DFT results

| Formula | Symmetry | System | Theory | Result |
|---|---|---|---|---|
| Ta₂WN₃ | Amm2, no. 38 | - | optB86b-vdW | near-Fermi-level density of states (DOS, window half-width ≈ 0.2 eV) 0.354 states/eV per atom |
| Fe₂IrZn | P4/mmm, no. 123 | - | PBEsol+SOC | near-Fermi-level density of states (DOS, window half-width ≈ 0.2 eV) 0.665 states/eV per atom; largest on-site spin moment 2.712 Bohr magnetons; maximum on-site orbital magnetic moment (absolute value) 0.098 Bohr magnetons |
| Ti4N3 | Cmmm | - | r2SCAN+D3(BJ) | near-Fermi-level density of states (DOS, window half-width ≈ 0.2 eV) 0.495 states/eV per atom |
| Ba₂As | I4/mmm, no. 139 | +3% (100) biaxial strain, out-of-plane dimension fixed | hybrid DFT (HSE06) | near-Fermi-level density of states (DOS, window half-width ≈ 0.2 eV) 0.348 states/eV per atom; energy difference ΔE with respect to the unstrained lattice 15.77 meV atom⁻¹; mean in-plane stress σ_∥ (positive = tensile) 2.092 GPa |